MoHg7 (Fm-3m, cubic) / PBE (remark: doubtful) / mean density of states in a window of roughly ±0.2 eV centred on EF 0.259 states/eV per atom
HgSnSe3 (P3m1), +2.4% uniaxial strain along [11-20] / PBE+D3(BJ) / cell length a 3.987 angstrom / cell length c 9.094 angstrom / crystallographic density Dx 7.270 g/cm3 / mean nearest-neighbour distance 2.712 angstrom / d_min(Sn–first shell) 2.732 angstrom / longest center-to-vertex distance in the Sn coordination polyhedron 2.871 angstrom
Sr2NbSnO6 (I4/m, tetragonal) / r²SCAN / cell length a 5.739 angstrom / cell length c 8.346 angstrom / crystallographic density Dx 5.833 g/cm3 / mean nearest-neighbour distance 2.139 angstrom
CsNi3Sn3 (Pmmn, orthorhombic) / PBE / net magnetic moment μ 0.00 μB/atom